Simulation summary

Within DFT-PBEsol, GeO₈Zr₃ [I-42m] is found to have a calculated least direct gap of 4.20 eV. Na2BaCu4O8 [Immm] was studied in DFT (r2SCAN), where its bulk modulus equals 61 GPa. CsGe₄Ir₄Th [P4/mmm] was studied in DFT (r2SCAN), where its density equals 10.89 g/cm³, its energy above competing phases equals 83 meV/atom, its cohesive energy equals 5.59 eV/atom and its states at Fermi level equals 0.69 per eV per atom. Within r2SCAN+rVV10, AlLa₃MgS₇ [P6₃] is found to have a density of 4.20 g/cm³, an energy above competing phases of -13 meV/atom and a cohesive energy of 5.49 eV/atom. Within DFT (r2SCAN), the (310) facet of HfMo [Pm-3m] is found to have a surface energy of 2.14 J/m2. ordered Rb₂Ba₀.₅Sr₀.₅ThO₄ [C2/m] was studied in DFT (r2SCAN), where its bulk modulus equals 65 GPa. Within r2SCAN+rVV10, the (210) surface of orthorhombic MgSiN2 [Pna21] (remark: may be polar) is found to have a surface energy of 2.52 J/m2. Within DFT (r2SCAN), BaBe₁₃ [P-6] is found to have a volume of 12.2 Å³/atom.